the Σ51 (551)[1-10] symmetric tilt grain boundary in fluorite CoSi2
functional: DFT-r2SCAN
remark: may include another fault beside the boundary; a lower structure may exist; may depend on the cell's size
minimum Co-Co distance: 2.89 Å
minimum Co–Si separation: 2.21 Å
minimum Si-Si distance: 2.33 Å